Within GGA-PBEsol, Sn3Ge3N8 in P-6 (-2% biaxial strain in the (0001) plane) is found to have a cell volume per atom of 13.7 Å³ per atom. ordered Ga$_{0.5}$Al$_{0.5}$As$_{0.5}$Sb$_{0.5}$ in P3m1 (biaxially strained by -1.5% in the (0001) plane) was studied in GGA-PBE, where its lattice parameter a equals 4.169 Å, its lattice constant c equals 7.009 Å, its ρ$_{calc}$ equals 4.617 g/cm^3, its nearest-neighbor distance averaged over all atoms equals 2.535 Å, its smallest first-neighbour distance of antimony equals 2.618 Å and its distance from antimony to the furthest atom in its first coordination sphere equals 2.685 Å. Within PBE+D3(BJ), NbS$_2$ in P-3m1 (under 8 GPa) is found to have a N(E) within ~0.2 eV of E$_F$ of 0.463 states/eV per atom, an average Fermi velocity of 5.618 10⁵ m/s and a ΔH relative to the trigonal prismatic 2H polytype of -8.49 meV per atom. CuVAsO$_6$ in Cc was studied in SevenNet-l3i5 (machine-learned potential), where its G$_H$ equals 24.15 GPa and its Hill Young's modulus E$_H$ equals 62.96 GPa.